Computed values

* Zn₄Pt (space group I4/m, No. 87): G0W0@r2SCAN lifetime of electrons at 2 eV by G0W0 15.8 fs, inelastic mean free path of electrons at 2 eV by G0W0 16.3 nm, inelastic mean free path of electrons at 5 eV by G0W0 4.0 nm, lifetime of holes at 2 eV by G0W0 13.2 fs, inelastic mean free path of holes at 2 eV by G0W0 9.3 nm